crystal, system, method, remark, log10 of the reaction probability at 400 °C
bare TiN(100) surface, "reaction [C4H7O2]* + MoCl5 → Cl* + [C4H7O2]MoCl4* at a full inhibitor layer of butanoic acid (bound by nPrCOOH → C4H7O2* + ½ H2; 5.6 per nm²), surface cell area 1.78 nm², p = 10 Pa", transition-state theory on rev-vdW-DF2//r2SCAN+rVV10, "not checked against measurements; each molecule is taken to wait as the bound ion; from a constrained structure, not a true saddle; with estimated vibrations", -25.9